DFT results

Crystal, Symmetry, System, Method, Remark, Energy of formation [eV per atom], expt.
beta-GaSe, "P63/mmc, hexagonal", -, r2SCAN+D3(BJ), doubtful: it includes the strain energy of another functional's geometry, -0.68, "GaSe (phase not stated): formation enthalpy = -35 kcal/mol (298 K, combustion calorimetry)"
In5AlGa2Te8, "C2, monoclinic", -, SCAN, doubtful: it includes the strain energy of another functional's geometry, -0.27, -
InAlO3, R32, -, DFT (PBE), doubtful: it includes the strain energy of another functional's geometry, -2.13, -
Mo2S3Se, "P21/m, monoclinic", "two-dimensional crystal, 1 layer", DFT-LDA, doubtful: it includes the strain energy of another functional's geometry, -0.96, -
InGaAlP3, "Cm, monoclinic", -, PET-OMat-S (machine-learned potential), -, -0.42, -
TiO2, "P6222, hexagonal", -, r2SCAN meta-GGA, -, -3.19, TiO2 (phase not stated): formation enthalpy = -944.7 kJ/mol (298 K)
VW2Ge2Si4, "Fmmm, orthorhombic", -, PET-MAD-S 1.6 (machine-learned potential), -, -0.20, -
hexagonal GaTe, "P63/mmc, hexagonal", "two-dimensional crystal, 1 layer", r2SCAN+D3(BJ), doubtful: it includes the strain energy of another functional's geometry, -0.37, -
HgZn3S4, "Cm, monoclinic", -, DFT (PBE), -, -0.61, -
H16AsP3F4, "Cm, monoclinic", -, DFT-LDA, doubtful: it includes the strain energy of another functional's geometry, -0.60, -
Zn2CdSSe2, "P1, triclinic", -, DFT (PBEsol), -, -0.65, -
Si4Sn3Ge, P-43m, -, PET-OMat-S (machine-learned potential), -, 0.14, -